Task: estimate the ωB97X-D3(BJ) result for the reactant complex of the gas-phase protolysis Ir(Me-amd)(CO)2 + HI → IrI(CO)2 + HMe-amd (singlet; HMe-amd: N,N'-dimethylacetamidine, Me-amd: N,N'-dimethylacetamidinate).
Answer: ΔS with respect to the free reactants at 298 K and 1 bar -151.8 J/(mol K), iridium–hydrogen interatomic distance for the additional bond joining the reactants 1.86 Å, Ir-H Mayer bond order (extra bond between the reactants) 0.33 and Hirshfeld fragment charge (first reactant) 0.19 e

Task: estimate the PBEsol result for arsenic diffusion along the Σ5 (210)[001] symmetric tilt grain boundary in fcc rhodium (remark: the same calculation in r2SCAN missed its lab check).
Answer: As–V pair migration energy along [001] (Rh sites) 0.99 eV, As–V pair migration energy along [1-20] (Rh sites) 1.76 eV, Em of the As interstitial/interstitialcy along [001] 1.10 eV and Em of the As interstitial/interstitialcy along [1-20] 1.79 eV

Q: What does r²SCAN+rVV10 give for rock salt AlN with P on 4.17% of the anion sites (stress-free, Al48P2N46 cell) (remark: not checked against measurements)?
A: The unit-cell parameter a is 4.088 Å.

Q: What does harmonic transition-state theory on RPBE//rev-vdW-DF2 give for dissociation of adsorbed SiH3N(CH3)2 into adsorbed SiH2N(CH3)2 and adsorbed H on Ni-terminated δ-Ni2Si(100), axes ordered b < a < c, at a CO precoverage of 5.7 nm⁻² (1.05 nm² cell) (remark: the layer rearranges into a higher form than its reference, and a lower one may exist; may be too fast, as any rise to the separated fragments isn't counted)?
A: The decadic logarithm of the reactive sticking coefficient at 300 °C in the absence of blocking by the layer is -1.8.

Task: estimate the r2SCAN result for Hf on Si's site next to Mg on Si's site in alpha-quartz SiO2 [P3221] (in its lowest form at each charge) (remark: the pair may not be bound; not checked against measurements).
Answer: algebraically smallest eigenvalue of Pij, the elastic dipole tensor, in the -2 charge state with EF at the valence-band edge (positive if the crystal expands) 1.5 eV, intermediate principal component of the defect elastic dipole in charge state -2, Fermi energy at the valence-band maximum, positive for a defect that expands the host 6.6 eV and P_max(q = -2, EF = E_VBM), largest eigenvalue of the elastic dipole tensor (positive = expansion) 16.1 eV

Q: What does binary-encounter-Bethe (BEB) theory on G0W0 levels//ωB97X-D3(BJ) give for gaseous W(SiMe3)F5 (name: pentafluoro(trimethylsilyl)tungsten) (remark: not checked against measurements)?
A: The total EI cross section (70 eV) is 21.8 Å², the total EI cross section (100 eV) is 22.1 Å², the total EI cross section (200 eV) is 18.8 Å², the total EI cross section (500 eV) is 11.7 Å² and the total EI cross section (1000 eV) is 7.27 Å².

Q: What does HSE06-D3(BJ)//r²SCAN+rVV10 give for the reaction SiH2CH3* → SiH2* + CH3* (decomposition of an adsorbed fragment; the group's CH3 moves to a surface Ge atom that is two bonds from its site, and its Si atom bonds to a surface Ge atom that is two bonds from its site) at the two atoms of one dimer (Ge-SiH2CH3 and Ge-H) on otherwise clean Ge(001)-2×1 (2.56 nm² cell) (remark: not checked against measurements; the reference surface relaxed to a lower form)?
A: The reaction energy for forming the product at the most favorable site found is 0.03 eV.

Q: What does PBEsol give for Co substituting for W at the coincidence interface of tetragonal WSi2(110) with Si-terminated 3C-SiC(111) (one solute atom per 0.71 nm², matched at 4:9 surface cells, rotated by 0.2°, SiC strained by -1.7% and -2.5%) (remark: the same calculation in r2SCAN missed its lab check; an idealized interface, with no sites tried inside the SiC; includes a transfer of charge that parted faces wouldn't have)?
A: The change in Griffith work of interfacial separation per solute atom (Rice-Wang, negative if embrittling), solute on the SiC fracture surface is 1.86 eV.

Q: What does r²SCAN on r²SCAN+rVV10 geometries give for a C atom (in C2H5; bonded to 3 H and C, and to Al of the surface) of reacted ZnEt2 (split into C2H5Zn (on F) and C2H5 (on Al)) on F-covered AlN(0001) (3 F per 4 topmost Al) (coverage 1.00 per nm²) (remark: the slab has an unscreened polarization field; other products may be lower)?
A: The Bader effective charge of carbon in the ground state is -0.20 e, the Bader charge of C with the core hole (hole charge included) is -1.20 e and the adsorbate Bader electron gain in the core-hole state (overstates charge transfer) is 0.17.

Task: estimate the optB88-vdW//rev-vdW-DF2 result for the reaction CoCp(CO)2(g) + 2 Si2Cl6(g) + 5/2 H2(g) → CoSi(s) + 3 SiCl4(g) + CH3CH2CH3(g) + C2H2(g) + 2 CO(g) (remark: this method missed its lab check, putting depositions too far uphill).
Answer: electronic reaction energy ΔEr 0.37 eV, ΔG_rxn (200 °C, each gas at 1 bar) -0.57 eV, ΔG_rxn (300 °C, each gas at 1 bar) -0.81 eV and ΔG_rxn (400 °C, each gas at 1 bar) -1.03 eV

Task: estimate the HISS result for the point defect Co_Ti in antiferrodistortive strontium titanate (net spin 3 μB at charge 0 and 4 μB at charge -1, in a metastable form at charge 0) (remark: depends on the cell's size; may include a distortion of the host itself; from an extrapolated curve; such barriers missed their lab check, and real ones can be far lower).
Answer: electron capture barrier from Marcus theory (initial charge state 0) 0.73 eV, classical hole trapping barrier from configuration-coordinate potential energy curves, defect charge -1 before capture 0.09 eV and Eb (Marcus), hole capture, q = -1 0.09 eV

Task: estimate the DD-PBE0 on HSE06 geometries result for the V_O–Al_Zr pair in monoclinic zirconia (charge 0, spin 1/2, on the O site with 3 Zr at a mean 2.09 Å, about C1 symmetry, nucleus: Zr with 6 O at 2.04 to 2.29 Å, 3.45 Å from the atom with the most spin).
Answer: Voronoi spin population of the atom 0.252 electrons

Q: What does RPBE on r²SCAN geometries give for vacancy-mediated migration of silicon in hexagonal vanadium nitride (VN) [P-6m2] (on N's site, paired with a vacancy of N) (remark: not checked against measurements; a structure wasn't relaxed in its final electronic state)?
A: The vacancy–solute binding energy, positive for attraction is 0.49 eV.

Q: What does r²SCAN+rVV10 give for a parallel bilayer of CdI2-type PbCl2 with its upper layer shifted 1/6 of the cell's long diagonal from AbC CaB stacking (sites lettered from the bottom, anions in capitals, AbC AbC is at 1/3) (remark: not checked against measurements)?
A: The relative stacking energy (AbC AbC taken as zero) is 55.15 meV per unit cell and the d_int (distance between the layers' facing atomic planes) is 3.351 Å.

Q: What does PBEsol give for Mg/Mo co-substituted wurtzite GaN with cation-site fractions of 25% Mg and 8.33% Mo (stress-free, one quasi-random Ga32Mg12Mo4N48 cell, uniform polarization reversal through the layered hexagonal structure) (remark: not checked against measurements; an electronic state is unsure; a structure has almost no gap, so the k-mesh may be too coarse)?
A: The polarization switching barrier is 236.2 meV per formula unit and the ΔE(reversed − initial), same dopant site occupancy is 17.8 meV per formula unit.

Task: estimate the r2SCAN result for one chlorine atom introduced into the amorphous TiN structure (mean over cells, at the highest saddle of the easiest endless path) (remark: a learned potential made the glass).
Answer: Cl–host nearest-neighbor distance 2.29 Å and first-shell coordination number of Cl 7.5

Q: What does HSE06 on r²SCAN geometries give for a Ga atom (neighbours O at 1.81, 1.87, 1.88 and 1.89 Å; nearest metal Ga at 2.95 Å; 4.23 Å from the defect) at an O vacancy holding one H (charge 0; as H on metal; the missing O was bonded to 3 Ga; nearest metals Ga at 1.8 Å, Ga at 2.1 Å, Ga at 2.1 Å, In at 3.2 Å and Ga at 3.4 Å) in amorphous In-Ga oxide (In:Ga = 1:5) (remark: a learned potential made the glass; it may ionize in a larger cell; this form is never the stable one in HSE06)?
A: The integrated s spin density within the atom's PAW sphere is 0.004 electrons, the on-site p spin magnetisation within the PAW radius is 0.003 electrons and the local d spin magnetization in the PAW sphere is 0.000 electrons.

Task: estimate the RPBE//rev-vdW-DF2 result for the reaction Cu(hfac)2(g) + 2 Al(CH3)3(g) + 21/2 H2(g) → CuAl(s) + Al(hfac)(CH3)2(g) + CH3CCH(g) + C2H4(g) + 4 CH4(g) + 2 H2O(g) + 6 HF(g) (hfac: hexafluoroacetylacetonate) (remark: this method missed its lab check, putting depositions too far uphill).
Answer: electronic reaction energy ΔEr -9.84 eV, ΔG_rxn (200 °C, each gas at 1 bar) -10.10 eV, ΔG_rxn (300 °C, each gas at 1 bar) -10.45 eV and ΔG_rxn (400 °C, each gas at 1 bar) -10.77 eV

Q: What does r²SCAN-D4//ωB97X-D3(BJ) give for the gas-phase dissociation PH(NEtMe)2 → PH(NEtMe) + NEtMe (remark: not checked against measurements)?
A: The bond dissociation energy at 0 K is 2.49 eV.

Task: estimate the HSE06 result for monoclinic ZrO2, space group P21/c, with La on 12.5% and Mo on 6.25% of cation sites (stress-free, one quasi-random Zr26La4Mo2O64 cell) (remark: not checked against measurements; the monoclinic phase is strongly distorted).
Answer: tr(ε∞)/3 4.54

Q: What does CCSD(T)//ωB97X-D3(BJ) give for the gas-phase dissociative ionization e⁻ + MnCp(OH) → Mn(OH) + Cp⁺ + 2 e⁻ (remark: not checked against measurements)?
A: The 0 K thermochemical limit for the reaction is 11.78 eV.

Task: estimate the ωB97M-V//ωB97X-D3(BJ) result for the gas-phase DI process e⁻ + Mn(SiH3)(CO)5 → Mn(SiH3)(CO)4⁺ + CO + 2e⁻ accompanied by isomerization of the fragment ion (remark: not checked against measurements; far from the other functionals).
Answer: 0 K thermochemical limit for the reaction 9.23 eV

Q: What does B2GP-PLYP-D3(BJ)//ωB97X-D3(BJ) give for the gas-phase dissociative ionization e⁻ + Mg(OH)(dmap) → Mg(dmap)⁺ + OH + 2 e⁻ (dmap: 1-dimethylamino-2-propoxo) (remark: not checked against measurements)?
A: The 0 K thermochemical limit for the reaction is 10.75 eV.

Q: What does ωB97M-V/SMD//B3LYP-D4 give for SiGe oxide etching by OH⁻(aq) (cluster Ge(OH)3-OSiH3, Ge-O bond broken) (6 further explicit waters, etchant at 1 mol/L, associative path) (remark: this method missed its lab check; in ωB97M-V/SMD it lies below a neighboring minimum, so is no barrier from that side)?
A: The Gibbs energy ΔG of transition state 2 (transfer of hydrogen) relative to the infinitely separated reactants at 25 °C is 4.4 kJ mol⁻¹.

Q: What does TASK on r²SCAN geometries give for cubic ZnS (F-43m) with I at 3.12% of the S positions and a dopant density of 8.0 × 10²⁰ /cm³ (periodic array of neutral dopants, at the undoped r2SCAN lattice, no spin-orbit coupling) (remark: the same calculation in HSE06 missed its lab check; the mass is rough, as the band is strongly mixed; the sampled k-points may miss some valleys)?
A: The electron Drude effective mass is 0.464 m0 and the ωp (unscreened) is 1.54 eV.

Task: estimate the DD-PBE0 + transition-state theory with r²SCAN prefactors result for amorphous indium gallium zinc oxide (In:Ga:Zn = 1:1:2 in atomic ratio) with interstitial hydrogen (mean over sites) (remark: a learned potential made the glass; not checked against measurements; leaves out hops that are too fast for the theory, which lowers the mean).
Answer: log10(k/s⁻¹) for the lowest-barrier proton transfer between O atoms at 400 °C, q = +1 8.0

Q: What does G0W0@ωB97X-D3(BJ)//ωB97X-D3(BJ) give for gaseous ZrCl3(hmds) (name: (bis(trimethylsilyl)amido)trichlorozirconium) (remark: not checked against measurements)?
A: The EB of occupied level 13 (numbered from the HOMO, degenerate levels grouped) is 14.1 eV, the EB of occupied level 14 (numbered from the HOMO, degenerate levels grouped) is 14.4 eV, the EB of occupied level 15 (numbered from the HOMO, degenerate levels grouped) is 14.9 eV, the EB of occupied level 16 (numbered from the HOMO, degenerate levels grouped) is 15.1 eV, the EB of occupied level 17 (numbered from the HOMO, degenerate levels grouped) is 15.5 eV and the EB of occupied level 18 (numbered from the HOMO, degenerate levels grouped) is 16.8 eV.

Task: estimate the HSE06 result for the point defect Zn_Ge in tetragonal germanium dioxide (net spin 3 μB at charge +1 and 2 μB at charge 0) (remark: from an extrapolated curve; such barriers missed their lab check, and real ones can be far lower).
Answer: Eb (Marcus), hole capture, q = 0 0.13 eV

Task: estimate the ωB97M-V/C-PCM//B3LYP-D4 result for the aqueous cleavage of the Si-N bond of SiF3-N(SiH3)2 (a cluster model of silicon nitride) by acid hydrolysis with H3O⁺ (no further explicit waters, etchant at 1 mol/L, associative path) (remark: this method missed its lab check; with so few waters the barrier may be far off; ωB97M-V's Si-N barriers are far below those from measured etch rates).
Answer: Gibbs free energy of activation ΔG‡ at 25 °C for the greatest climb from the reactants or any previously reached minimum 85.5 kJ mol⁻¹ and log10 of the reaction rate per bond in 1/s from the Eyring equation at 25 °C with 1 M etchant -2.2

Task: estimate the one-shot HSE06 on r²SCAN+rVV10 orbitals and geometries result for an isolated slab with 6 metal-atom layers built from bulk P21/c HfO2 in the (-111) orientation (with 2 H2O taken up on each face, doped with 1 Si for Hf per 44 Å² cell, dopants in the outermost cation layer) (remark: not checked against measurements; includes a lasting rearrangement of the host).
Answer: Si incorporation energy with uptake of α-cristobalite SiO2 and release of monoclinic HfO2 0.980 eV per Si

Task: estimate the PBEsol ΔSCF on HSE06 geometries result for an added O atom (bonded to 1 H at 0.96 Å and 1 Si at 1.64 Å with an angle of 119°; 0.6 Å into the amorphous SiO2 from the interface) at a Si dangling bond (backed by two Si and one Ge, a model of the Pb1 centre) with added OH (charge 0; 0.2 Å into the amorphous SiO2 from the interface) in a stack of SiO2 on Si0.75Ge0.25(001) strained to Si (remark: atoms' shifts narrowly missed their lab check; one small model of the interface; the alloy is an ordered stand-in).
Answer: core-level shift (CLS) of O 1s from its mean binding energy inside the pristine (defect-free) amorphous SiO2 -1.52 eV, initial-state term of the O 1s XPS chemical shift, measured from the mean peak position within the amorphous SiO2 layer of the model without the defect -0.54 eV and O 1s binding energy shift arising from final-state effects, relative to the average line inside the amorphous SiO2 in the absence of the defect -0.98 eV

Task: estimate the r²SCAN ΔSCF result for an In atom (with a share of the trapped electrons; neighbours O at 2.09, 2.16 and 2.17 Å; nearest metal In at 2.82 Å; 1.73 Å from the defect) at an O vacancy holding one H (charge -1; as H on metal; the missing O was bonded to 2 In and 2 Zn; nearest metals In at 1.7 Å, In at 2.1 Å, Zn at 2.3 Å, Zn at 2.3 Å and In at 3.2 Å) in amorphous 4:2:3 indium-gallium-zinc oxide (remark: not checked against measurements; a learned potential made the glass; metals trap two of the electrons, and in HSE06 such forms are almost never as stable as charge +1; without the cell's charged background, about 0.2 eV higher per unit of positive charge).
Answer: ΔBE(In 3d) relative to the In mean in the defect-free film -0.26 eV